Within GGA-PBEsol, ordered Zn$_{0.5}$Hg$_{0.5}$Se [P$\bar{4}$m2] is found to have a bulk elastic modulus of 58 GPa.
Be$_{3}$Mg$_{3}$Se$_{5}$Te [P3m1] was studied in r²SCAN, where its bulk elastic modulus equals 58 GPa.
CdSc2HfO6 [P-6m2] was studied in SevenNet-0 (machine-learned potential), where its bulk elastic modulus equals 125 GPa.
Within MACE-MPA-0 (machine-learned potential), Ta$_{3}$NaK$_{2}$O$_{9}$ [P$\bar{3}$m1] is found to have a bulk elastic modulus of 179 GPa.
Within PET-OMat-S (machine-learned potential), Zr$_{4}$SiN$_{5}$ [R$\bar{3}$m] is found to have a bulk elastic modulus of 228 GPa.
Within GFN1-xTB (tight binding), Cu$_{2}$AgI$_{4}$ [P$\bar{4}$2m] is found to have a bulk elastic modulus of 21 GPa.
Within PET-OMat-S (machine-learned potential), NbSn4 [I-42m] is found to have a bulk elastic modulus of 65 GPa.
Within SevenNet-l3i5 (machine-learned potential), SnIn$_{3}$Cu$_{12}$ [P4/mmm] is found to have a bulk elastic modulus of 112 GPa.
Co$_{9}$NbHf$_{2}$ [R$\bar{3}$m] was studied in PET-OMat-S (machine-learned potential), where its bulk elastic modulus equals 173 GPa.
Within MACE-MPA-0 (machine-learned potential), AgRuCa$_{2}$O$_{6}$ [R3] is found to have a bulk elastic modulus of 50 GPa.
MnRbS$_{2}$ [I$\bar{4}$m2] was studied in PET-OMat-S (machine-learned potential) (remark: not the ground state), where its bulk elastic modulus equals 30 GPa.
Within GGA-PBEsol, Ag2CuAl [P4/mmm] (on the lattice of Ni2CuAl) is found to have a bulk elastic modulus of 454 GPa.
Within GGA-PBEsol, Pd2AuCuSn4 [P-3m1] is found to have a bulk elastic modulus of 107 GPa.
Within MACE-MPA-0 (machine-learned potential), PtAg7 [Fm-3m] is found to have a bulk elastic modulus of 99 GPa.
Within MACE-MPA-0 (machine-learned potential), MoCrTa$_{2}$ [P4/mmm] is found to have a bulk elastic modulus of 269 GPa.
Within r²SCAN, V4PbC2As [P-6m2] is found to have a bulk elastic modulus of 166 GPa.
Within MACE-MPA-0 (machine-learned potential), Cu$_{2}$PbO$_{3}$ [Pmmn] (remark: doubtful: it relaxed to a cell whose proportions differ from the given one's by over 8%) is found to have a bulk elastic modulus of 41 GPa.
Within MACE-MPA-0 (machine-learned potential), AlNi$_{6}$Cr [P4/mmm] is found to have a bulk elastic modulus of 184 GPa.
CuNiBa$_{2}$As$_{2}$ [P$\bar{6}$m2] was studied in MACE-MPA-0 (machine-learned potential), where its bulk elastic modulus equals 52 GPa.
In$_{3}$Sc$_{3}$Sb$_{2}$S$_{4}$ [P$\bar{1}$] was studied in PET-OMat-S (machine-learned potential), where its bulk elastic modulus equals 42 GPa.
TaPt2Ni [Pmmn] was studied in GGA-PBEsol, where its bulk elastic modulus equals 278 GPa.
Within PET-OMAD-S+D3(BJ) (machine-learned potential), Mg$_{2}$HgS$_{2}$Se [R3m] is found to have a bulk elastic modulus of 57 GPa.
ZnCu$_{2}$GeSTe$_{3}$ [Cm] was studied in MACE-MPA-0 (machine-learned potential), where its bulk elastic modulus equals 48 GPa.
Within PET-MAD-S 1.6 (machine-learned potential), LaRu2Si [Cmcm] is found to have a bulk elastic modulus of 129 GPa.
Within GGA-PBEsol, Co$_{3}$Ti [Pm$\bar{3}$m] (on the lattice of ZrCo3) is found to have a bulk elastic modulus of 129 GPa.
AlLiAgSc [F$\bar{4}$3m] was studied in BEEF-vdW, where its bulk elastic modulus equals 72 GPa.
Ag2HgZrS2Te2 [C2] was studied in PET-MAD-S 1.6 (machine-learned potential), where its bulk elastic modulus equals 44 GPa.
Within GGA-PBEsol, MoW$_{5}$Ta$_{6}$ [Immm] is found to have a bulk elastic modulus of 260 GPa.
Al$_{4}$NPAs$_{2}$ [P$\bar{4}$m2] was studied in MACE-MPA-0 (machine-learned potential) (remark: doubtful: it relaxed to a cell whose proportions differ from the given one's by over 8%), where its bulk elastic modulus equals 95 GPa.
Within r2SCAN+rVV10, NiCl$_{2}$ [P2$_{1}$/c] (on the lattice of PdCl2) is found to have a bulk elastic modulus of 16 GPa. In experiments on unstrained NiCl2 (R-3m), the bulk modulus is 25.3 GPa.
VLaS$_{4}$ [I4$_{1}$/a] was studied in GGA-PBEsol, where its bulk elastic modulus equals 67 GPa.
Within SevenNet-l3i5 (machine-learned potential), Pd$_{5}$Y$_{2}$Si$_{2}$ [P4/mmm] is found to have a bulk elastic modulus of 129 GPa.